Calculated properties

We ran r2SCAN on Mo2AsP (Pmm2, No. 25) (SL with (m, n) = (1, 1)) and found that its mean distance from As to its 6 nearest neighbours is 2.548 Å.

When Ta2AsP (Imm2, No. 44) (SL with (m, n) = (1, 1)) is calculated with r2SCAN, the mean distance from As to its 6 nearest neighbours is 2.605 Å.